Computed values

formula & system & functional & remark & electric quadrupole interaction constant C_Q(⁶⁷Zn) [MHz] & EFG tensor asymmetry \\
\hline
amorphous InGaZnO4 of low density (5.24 g/cm³) & Zn atom (neighbours O at 1.84, 1.91 and 1.99 Å; nearest metal Ga at 2.73 Å; 2.75 Å from the defect) at an O vacancy (charge +2; the missing O was bonded to 2 Ga and 1 Zn; nearest metals Zn at 2.8 Å, Ga at 3.0 Å, Ga at 3.1 Å, Ga at 3.1 Å and Zn at 3.1 Å) & DFT-r2SCAN & such values missed their lab check; a learned potential made the glass; includes a lasting rearrangement of the glass & 47.5 & 0.72 \\